First-principles data

Cu₃Ga (I4/mmm)
functional: r²SCAN
remark: metallic, and in good metals electrons carry most of the heat
ratio of bulk to shear moduli (K/G): 3.61
longitudinal sound velocity v_L: 4.79 km/s
transverse elastic wave velocity v_t: 2.15 km/s
average elastic wave velocity v_m: 2.43 km/s
Debye temperature: 315 K
minimal lattice thermal conductivity (k_min): 0.96 W m⁻¹ K⁻¹

CaAgZnGe₂ (I4̄m2)
functional: r²SCAN
remark: metallic, and in good metals electrons carry most of the heat
ratio of bulk to shear moduli (K/G): 2.02
longitudinal sound velocity v_L: 4.41 km/s
transverse elastic wave velocity v_t: 2.41 km/s
average elastic wave velocity v_m: 2.68 km/s
Debye temperature: 296 K
minimal lattice thermal conductivity (k_min): 0.70 W m⁻¹ K⁻¹